DFT results

PBEsol on HSE06 geometries run on wurtzite AlN (P63mc), Sc–S defect pair (Sc_{Al}–S_{N}), charge 0, spin 1/2, about Cs symmetry, nucleus: S with 3 Al at 2.19 Å and 1 Sc at 2.39 Å, part of the defect, 2.39 Å from the atom with the most spin finished: ³³S NQCC = 4.11 MHz, atomic spin population (Voronoi partitioning) = 0.072 electrons
DD-PBE0 on HSE06 geometries run on diamond cubic Si (Fd-3m), Sb–S defect pair (Sb_{Si}–S_{Si}), charge 0, spin 1/2, about C3v symmetry, nucleus: S with 3 Si at 2.31 Å, part of the defect, 2.31 Å from the atom with the most spin (remark: the cell is far too small for this state) finished: ³³S NQCC = 26.9 MHz, atomic spin population (Voronoi partitioning) = 0.032 electrons